Calculated properties

solid Al2(C8H15N2)2(Et)4 (C8H15N2 has SMILES CCC(C)N=C1CCC[N-]1), molecular crystal, space group P21/c, 2 formula units per primitive cell / rev-vdW-DF2 / frequency of the lowest optical mode at the Γ point: 30 cm^-1